First-principles data

Task: estimate the r2SCAN result for ScAl3Ti4O12 (R3, #146).
Answer: formation energy -3.22 eV per atom

Q: What does r2SCAN+U give for NiZr(BO3)2 (R-3, #148)?
A: The formation energy is -2.73 eV per atom.

Task: estimate the r2SCAN+rVV10 result for Sr4PbTe5 (R-3m, #166).
Answer: formation energy -1.72 eV per atom

Task: estimate the r2SCAN result for SrTiN2 (P4/nmm).
Answer: formation energy -1.61 eV per atom

Task: estimate the r2SCAN+D4 result for GeSeS (Pmmn).
Answer: formation energy -0.31 eV per atom

Q: What does r2SCAN+rVV10 give for NaPTeO5 (P-1, #2)?
A: The formation energy is -1.98 eV per atom.

Task: estimate the HSE06 result for Y4C3 (I-43d, #220).
Answer: formation energy -0.31 eV per atom

Q: What does r2SCAN give for CaGa2Al2As4 (P-3m1, #164)?
A: The formation energy is -0.68 eV per atom.

Task: estimate the r2SCAN result for Ni4(SeO3)2ClF3 (Pc).
Answer: formation energy -1.34 eV per atom

Task: estimate the r2SCANh result for AlNbO4 (I4_1md, #109).
Answer: formation energy -3.05 eV per atom

Q: What does r2SCAN+rVV10 give for CdTe2 (Cc, #9)?
A: The formation energy is -0.27 eV per atom.

Q: What does r2SCAN+rVV10 give for ZrNb5In2 (P-4m2, #115)?
A: The formation energy is -0.07 eV per atom.

Q: What does vdW-DF3-opt2 give for YTe3Se (P4/nmm, #129)?
A: The formation energy is -0.86 eV per atom.

Task: estimate the r2SCAN result for Hf2CN (P6_3/mmc, #194).
Answer: formation energy -1.55 eV per atom

Q: What does r2SCAN give for CuW2N3 (P-6m2, #187)?
A: The formation energy is -0.41 eV per atom.

Task: estimate the r2SCAN result for MgFe3Al2Si2N8 (P-4).
Answer: formation energy -0.91 eV per atom

Task: estimate the HSE06+D3 result for HgZnSe2 (P3221).
Answer: formation energy -0.47 eV per atom

Task: estimate the r2SCAN result for In2Sb4Te (R-3m, #166).
Answer: formation energy -0.13 eV per atom

Task: estimate the r2SCAN+rVV10 result for CaCdSi (F-43m, #216).
Answer: formation energy -0.36 eV per atom

Q: What does r2SCAN give for Fe7Ga4Al20 (Pm-3, #200)?
A: The formation energy is -0.18 eV per atom.

Q: What does r2SCAN give for Co5In11 (P2/m, #10)?
A: The formation energy is 0.03 eV per atom.

Task: estimate the r2SCAN+rVV10 result for Sr9HO8 (I4/mmm, #139).
Answer: formation energy -2.69 eV per atom

Task: estimate the r2SCAN result for Ti3W2O12 (Pbcn, #60).
Answer: formation energy -2.74 eV per atom

Q: What does r2SCAN+U give for BaCu14O8 (C2/c)?
A: The formation energy is -0.77 eV per atom.

Task: estimate the r2SCAN+rVV10 result for tetragonal BaC2 (I4/mmm, #139).
Answer: formation energy -0.08 eV per atom
In the lab, BaC2 (I4/mmm) shows a formation enthalpy of -74.057 kJ/mol (298 K).

Q: What does r2SCAN give for rock-salt GaN (Fm-3m, #225)?
A: The formation energy is -0.18 eV per atom.
Experimentally, GaN (P63mc) has a formation enthalpy of -160 kJ/mol, or -0.85 eV/atom.

Task: estimate the r2SCAN+rVV10 result for 2H-SiC.
Answer: formation energy -0.32 eV per atom
Experiment gives SiC (phase not stated) a formation enthalpy of -65.3 kJ/mol (298 K, marked uncertain).

Task: estimate the r2SCAN result for TiNb2C3 (I4_1/amd, #141).
Answer: formation energy -0.78 eV per atom

Task: estimate the r2SCAN+rVV10 result for Cs2PbSbF (R3m, #160).
Answer: formation energy -1.41 eV per atom

Task: estimate the r2SCAN result for SrTmInO4 (Pmc2_1, #26).
Answer: formation energy -2.98 eV per atom

Task: estimate the r2SCAN result for TaGeSi (I4mm).
Answer: formation energy -0.24 eV per atom

Task: estimate the r2SCAN+rVV10 result for In3BrCl3 (R3c, #161).
Answer: formation energy -0.92 eV per atom